Simulation summary

When a neutral Te-on-Nb antisite defect (Te$_{\mathrm{Nb}}$) in ZrNbTe$_4$ (C2/m, No. 12) (36-atom supercell, referenced to the pure elements) is calculated with rev-vdW-DF2 (remark: doubtful: it includes the strain energy of another functional's geometry), the formation enthalpy is 2.16 eV.

When a neutral Sn vacancy (V$_{\mathrm{Sn}}$) in YRh$_2$Sn (P4/mmm, No. 123) (32-atom supercell, referenced to the pure elements) is calculated with PET-OMat-S (machine-learned potential), the formation enthalpy is 1.66 eV.

We ran PET-OMAD-S (machine-learned potential) on neutral interstitial H (H$_{\mathrm{i}}$) in Cd$_7$HgSe$_7$Te (P3m1, No. 156) (48-atom supercell, referenced to the pure elements) and found that its formation enthalpy is 1.16 eV.

When a neutral Hf vacancy (V$_{\mathrm{Hf}}$) (site 1 of 2) in Hf$_4$Nb$_2$C$_3$N$_3$ (P2/m, No. 10) (24-atom supercell, referenced to the pure elements) is calculated with r2SCAN+D3(BJ) (remark: doubtful: it includes the strain energy of another functional's geometry), the formation enthalpy is 5.25 eV.

When a neutral B vacancy (V$_{\mathrm{B}}$) (site 1 of 2) in Ga$_2$BP$_3$ (P3m1, No. 156) (48-atom supercell, referenced to the pure elements) is calculated with r2SCAN meta-GGA (remark: doubtful), the formation enthalpy is 1.99 eV.

When a neutral Rh vacancy in FeRh2Al3 (P4/mmm) (24-atom cell, from the pure elements) is calculated with PET-OMat-S (machine-learned potential), the formation enthalpy is 2.38 eV.

We ran BEEF-vdW on a neutral Zn vacancy in Sc4PdZnAl2 (R-3m) (32-atom cell, from the pure elements) (remark: doubtful: it includes the strain energy of another functional's geometry) and found that its formation enthalpy is 1.71 eV.

When a neutral Ti vacancy (V$_{\mathrm{Ti}}$) in TiAl$_7$ (Fm-3m, No. 225) (32-site supercell, μ_Ti at the Ti-rich limit) is calculated with r2SCAN+rVV10 (remark: doubtful: it includes the strain energy of another functional's geometry), the formation enthalpy is 1.43 eV.

We ran DFT-LDA on a neutral Pb vacancy (next to 3 S and 3 Te) in Pb3S2Te (P-1) (24-atom cell, from the pure elements) (remark: doubtful: it includes the strain energy of another functional's geometry) and found that its formation enthalpy is 2.14 eV.

When a neutral Al vacancy (V$_{\mathrm{Al}}$) in TaPd$_5$Al (P4/mmm, No. 123) (28-atom supercell, referenced to the pure elements) is calculated with MS1 (remark: doubtful: it includes the strain energy of another functional's geometry), the formation enthalpy is 2.90 eV.

When a neutral As vacancy (V$_{\mathrm{As}}$) in K$_2$Sc$_2$As$_2$O (I4/mmm, No. 139) (35-atom supercell, referenced to the pure elements) is calculated with HSE06 hybrid DFT (remark: doubtful: it includes the strain energy of another functional's geometry), the formation enthalpy is 3.35 eV.

When a neutral N vacancy (V$_{\mathrm{N}}$) (site 1 of 2) in Zr$_8$Ga$_4$CN$_3$ (P-3m1, No. 164) (48-atom supercell, referenced to the pure elements) is calculated with DFT (PBEsol), the formation enthalpy is 4.79 eV.

When neutral interstitial N (N$_{\mathrm{i}}$) in Pd$_6$InSb (P-6m2, No. 187) (24-atom supercell, referenced to the pure elements) is calculated with BLYP (remark: doubtful: it includes the strain energy of another functional's geometry), the formation enthalpy is 3.55 eV.

When a neutral native H interstitial (H$_{\mathrm{i}}$) in Rb$_2$KCoH$_6$ (Fm-3m, No. 225) (40-atom supercell, referenced to the pure elements) is calculated with r2SCAN meta-GGA, the formation enthalpy is 1.60 eV.

We ran PET-MAD-S 1.6 (machine-learned potential) on a neutral In vacancy (V$_{\mathrm{In}}$) in InAlPSb (Pmc2$_1$, No. 26) (32-atom supercell, referenced to the pure elements) and found that its formation enthalpy is 2.19 eV.

We ran SevenNet-l3i5+D3(BJ) (machine-learned potential) on a neutral S interstitial in In3GaSe2S2 (Cm) (24-atom cell, from the pure elements) and found that its formation enthalpy is 0.76 eV.